{"compound": "amorphous HfAl2O5", "system": "reaction Hf-O + H2O → Hf-OH + H-O of one molecule with one Hf-O bond, at one 2.07 Å bond picked for a low transition state, with the attacked Hf bonded to 7 O, and the leaving O to 2 Al and 1 Hf at angles of 103° and 104° to the bond, in the product", "method": "r2SCAN+rVV10", "remark": "a learned potential made the glass; other bonds change too; the attacked bond doesn't fully break", "Hf···O separation of the attacked centre and the leaving atom [angstrom]": 2.10, "distance between the attacked Hf and the O of the molecule [angstrom]": 1.97, "separation between the incoming molecule's O and the transferred H [angstrom]": 2.86, "internuclear distance r from the migrating H to the leaving-group O [angstrom]": 0.99}
{"compound": "HfO2 (amorphous)", "system": "reaction Hf-O + HCl → Hf-Cl + H-O of one molecule with one Hf-O bond, at one 2.12 Å bond picked as typical, with the attacked Hf bonded to 6 O, and the leaving O to 4 Hf at angles of 89°, 102° and 137° to the bond, in the product", "method": "r2SCAN+rVV10", "remark": "a learned potential made the glass; other bonds change too; the molecule falls apart with no barrier", "Hf···O separation of the attacked centre and the leaving atom [angstrom]": 3.00, "distance between the attacked Hf and the Cl of the molecule [angstrom]": 2.42, "separation between the incoming molecule's Cl and the transferred H [angstrom]": 2.66, "internuclear distance r from the migrating H to the leaving-group O [angstrom]": 1.02}